Relaxed structures from a DFT study of the etch step (*N)2(*NH)Si(OH) + HF(g) → (*N)2SiF(OH)···*NH2 (HF adding across the Si-N back bond (to *NH)) on β-Si3N4(0001) with 6.0 NH2 and 6.0 NH per nm²

They can include metastable forms, forms that only their symmetry keeps from distorting, and reference structures, such as a clean host or a free molecule. Many lattices were held, and may come from another functional. Learned potentials proposed many of the starting structures, and made any amorphous part.

A slab (1 F, 45 H, 68 N, 1 O and 45 Si atoms), relaxed in r2SCAN+rVV10 with the first 60 atoms held:
160
Lattice="13.1581 0 0 -6.5791 11.3953 0 0 0 25" pbc="T T F"
H 10.907 0.976 6
H 6.859 1.361 6
H 1.971 1.461 6
H 4.328 4.775 6
H 0.28 5.159 6
H 8.55 5.26 6
H -2.251 8.573 6
H 6.859 8.958 6
H 1.971 9.058 6
H 4.546 1.866 6.36
H -0.657 2.727 6.36
H 9.269 3.005 6.359
H -2.033 5.664 6.36
H 5.922 6.525 6.36
H 2.689 6.803 6.359
H 4.546 9.463 6.36
H -0.657 10.323 6.36
H -3.89 10.602 6.359
N 8.772 0 7.197
Si 10.487 0.212 7.197
Si 7.731 1.379 7.197
Si 1.52 2.207 7.197
N -0.203 2.392 7.197
N 4.609 2.426 7.197
N 8.752 2.779 7.197
N 2.193 3.798 7.197
Si 3.908 4.011 7.197
Si 1.152 5.177 7.197
Si 8.099 6.006 7.197
N -1.97 6.225 7.197
N 6.376 6.191 7.197
N 2.173 6.577 7.197
N -4.386 7.597 7.197
Si -2.672 7.809 7.197
Si 7.731 8.975 7.197
Si 1.52 9.804 7.197
N -0.203 9.989 7.197
N 4.609 10.023 7.197
N -4.406 10.375 7.197
N 4.386 0 8.649
N 10.985 1.02 8.649
N 1.97 1.372 8.649
N 6.783 1.406 8.649
Si 5.059 1.591 8.649
Si -1.152 2.42 8.649
Si 9.251 3.586 8.649
N -2.193 3.799 8.649
N 4.406 4.818 8.649
N 0.203 5.205 8.649
N 8.549 5.171 8.649
Si -1.52 5.389 8.649
Si 5.427 6.218 8.649
Si 2.672 7.384 8.649
N 4.386 7.597 8.649
N -2.173 8.617 8.649
N 1.97 8.969 8.649
N 6.782 9.003 8.649
Si 5.059 9.188 8.649
Si -1.152 10.017 8.649
Si -3.908 11.183 8.649
Si 10.491 0.2 10.096
Si 7.737 1.385 10.102
Si 1.505 2.21 10.096
N -0.221 2.394 10.095
N 4.618 2.411 10.097
N 8.759 2.791 10.097
N 2.193 3.798 10.126
Si 3.914 3.997 10.102
Si 1.162 5.191 10.101
Si 8.085 6.01 10.099
N -1.961 6.213 10.094
N 6.359 6.188 10.095
N 2.182 6.593 10.097
N -4.387 7.598 10.125
Si -2.667 7.798 10.1
Si 7.739 8.987 10.103
Si 1.507 9.802 10.107
N -0.218 9.988 10.092
N 4.622 10.012 10.095
N -4.396 10.387 10.096
N 2.194 11.394 10.125
N 10.983 1.012 11.548
N 1.943 1.372 11.543
Si 9.245 3.609 11.549
N 6.795 1.406 11.555
Si 5.077 1.583 11.559
Si -1.164 2.413 11.555
N 4.41 4.795 11.559
N 0.217 5.214 11.553
N 8.543 5.187 11.553
Si -1.5 5.389 11.554
Si 5.413 6.201 11.557
Si 2.665 7.406 11.562
N 4.388 7.596 11.65
N -2.174 8.603 11.553
N 1.955 8.979 11.562
N 6.802 9.019 11.561
Si 5.081 9.18 11.553
Si -1.159 10.003 11.554
Si -3.912 11.2 11.555
N -2.194 3.803 11.652
N -2.194 11.392 11.65
N -0.165 2.422 12.948
N 4.562 2.449 12.941
N 8.719 2.738 12.922
N 6.422 6.21 12.937
N -2.007 6.257 12.936
N 2.171 6.521 12.938
N -0.154 10.001 12.929
N 4.587 10.065 12.926
Si 10.461 0.215 12.991
Si 7.715 1.358 13.027
Si 1.535 2.211 13.006
Si 3.893 4.021 13.024
Si 1.146 5.16 13.017
Si 8.116 6.02 13.01
Si -2.675 7.826 13.018
Si 7.714 8.966 13.037
Si 1.539 9.797 13.049
N -4.405 10.342 12.969
N 8.771 0.005 13.164
N 2.188 3.79 13.169
N -4.38 7.606 13.174
H -0.467 3.151 13.599
H -2.368 5.62 13.643
H 2.923 6.477 13.628
H 6.086 6.894 13.617
H -3.601 10.208 13.59
H -0.519 10.628 13.644
H 4.2 1.818 13.653
H 9.234 3.023 13.745
H 4.306 9.449 13.684
H 1.894 0.403 14.155
O 2.018 1.36 14.32
N 6.757 1.302 14.449
H 11.979 1.278 14.415
N 4.318 4.923 14.43
N 0.143 5.069 14.422
N 8.642 5.18 14.443
N -2.243 8.733 14.42
N 6.734 8.847 14.443
N 11.029 0.914 14.504
N 1.983 9.024 14.496
H 5.29 5.156 14.574
H -0.467 5.851 14.614
H 1.852 8.035 14.627
H -1.263 8.91 14.597
H 6.088 2.026 14.66
H 8.09 4.372 14.704
H 6.067 9.552 14.726
H 10.45 1.644 14.904
H 8.72 5.798 15.242
H 2.626 9.44 15.158
H 7.165 0.881 15.271
H 3.876 4.608 15.285
H 0.633 4.773 15.257
H -2.732 8.479 15.268
H 7.216 8.488 15.257
H 4.425 11.153 15.427
F 4.382 10.283 15.963

A slab (1 F, 45 H, 68 N, 1 O and 45 Si atoms), relaxed in r2SCAN+rVV10 with the first 60 atoms held:
160
Lattice="13.1581 0 0 -6.5791 11.3953 0 0 0 25" pbc="T T F"
H 10.907 0.976 6
H 6.859 1.361 6
H 1.971 1.461 6
H 4.328 4.775 6
H 0.28 5.159 6
H 8.55 5.26 6
H -2.251 8.573 6
H 6.859 8.958 6
H 1.971 9.058 6
H 4.546 1.866 6.36
H -0.657 2.727 6.36
H 9.269 3.005 6.359
H -2.033 5.664 6.36
H 5.922 6.525 6.36
H 2.689 6.803 6.359
H 4.546 9.463 6.36
H -0.657 10.323 6.36
H -3.89 10.602 6.359
N 8.772 0 7.197
Si 10.487 0.212 7.197
Si 7.731 1.379 7.197
Si 1.52 2.207 7.197
N -0.203 2.392 7.197
N 4.609 2.426 7.197
N 8.752 2.779 7.197
N 2.193 3.798 7.197
Si 3.908 4.011 7.197
Si 1.152 5.177 7.197
Si 8.099 6.006 7.197
N -1.97 6.225 7.197
N 6.376 6.191 7.197
N 2.173 6.577 7.197
N -4.386 7.597 7.197
Si -2.672 7.809 7.197
Si 7.731 8.975 7.197
Si 1.52 9.804 7.197
N -0.203 9.989 7.197
N 4.609 10.023 7.197
N -4.406 10.375 7.197
N 4.386 0 8.649
N 10.985 1.02 8.649
N 1.97 1.372 8.649
N 6.783 1.406 8.649
Si 5.059 1.591 8.649
Si -1.152 2.42 8.649
Si 9.251 3.586 8.649
N -2.193 3.799 8.649
N 4.406 4.818 8.649
N 0.203 5.205 8.649
N 8.549 5.171 8.649
Si -1.52 5.389 8.649
Si 5.427 6.218 8.649
Si 2.672 7.384 8.649
N 4.386 7.597 8.649
N -2.173 8.617 8.649
N 1.97 8.969 8.649
N 6.782 9.003 8.649
Si 5.059 9.188 8.649
Si -1.152 10.017 8.649
Si -3.908 11.183 8.649
N 8.775 0 10.131
Si 10.495 0.2 10.103
Si 7.741 1.391 10.102
Si 1.504 2.21 10.095
N -0.22 2.39 10.094
N 4.62 2.414 10.095
N 8.761 2.794 10.095
N 2.191 3.798 10.125
Si 3.912 3.999 10.104
Si 1.158 5.188 10.102
Si 8.087 6.006 10.103
N -1.962 6.211 10.096
N 6.361 6.193 10.097
N 2.178 6.59 10.092
N -4.388 7.599 10.131
Si -2.664 7.796 10.101
Si 7.738 8.987 10.101
Si 1.508 9.805 10.101
N -0.217 9.989 10.092
N 4.618 10.008 10.095
N -4.395 10.386 10.096
N 1.951 1.374 11.541
Si -3.898 11.208 11.544
N 4.395 0.003 11.64
N 11.001 0.992 11.561
N 6.801 1.421 11.557
Si 5.083 1.592 11.556
Si -1.159 2.404 11.56
Si 9.249 3.605 11.556
N -2.19 3.794 11.645
N 4.404 4.799 11.56
N 0.216 5.216 11.554
N 8.544 5.183 11.556
Si -1.503 5.381 11.557
Si 5.41 6.203 11.555
Si 2.66 7.397 11.555
N 4.38 7.594 11.641
N -2.166 8.601 11.555
N 1.95 8.973 11.555
N 6.793 9.036 11.566
Si 5.065 9.179 11.555
Si -1.158 10.005 11.553
N -0.151 2.416 12.939
N 4.566 2.453 12.938
N 8.762 2.724 12.936
N -2.014 6.244 12.94
N 6.428 6.221 12.917
N 2.168 6.521 12.936
N -0.16 10.019 12.939
Si 10.478 0.223 13.024
Si 7.73 1.366 13.021
Si 1.542 2.215 13.005
Si 3.9 4.025 13.033
Si 1.142 5.155 13.021
Si 8.117 6.008 13.025
Si -2.671 7.814 13.017
Si 7.753 8.97 13.001
Si 1.532 9.805 13.018
N 4.545 10.026 12.951
N -4.364 10.341 12.961
N 2.194 3.794 13.171
N -4.381 7.607 13.164
N 2.194 11.392 13.18
H 9.518 2.681 13.621
H -0.486 3.103 13.618
H -2.43 5.62 13.634
H 2.927 6.475 13.618
H 4.037 9.398 13.582
H -3.543 10.178 13.556
H -0.496 10.705 13.617
H 4.213 1.825 13.657
H 5.991 6.59 13.755
H 1.953 0.393 14.099
O 2.032 1.348 14.309
H 5.95 9.651 14.291
N 10.927 1.121 14.424
N 6.729 1.295 14.428
N 4.304 4.912 14.448
N 0.147 5.069 14.423
N 8.665 5.192 14.44
N -2.251 8.732 14.418
N 2.105 8.971 14.415
H 8.372 4.226 14.515
N 6.791 9.095 14.482
H 11.904 1.343 14.556
H 6.097 2.067 14.589
H -0.519 5.808 14.601
H 1.806 8.016 14.555
H -1.273 8.948 14.559
H 5.25 5.123 14.731
H 6.502 7.875 15.211
H 7.337 9.609 15.171
H 10.495 0.817 15.287
H 7.225 1.053 15.276
H 3.735 4.697 15.256
H 0.608 4.76 15.268
H 8.389 5.7 15.276
H -2.683 8.402 15.272
H 2.081 9.501 15.277
F 6.355 6.99 15.723
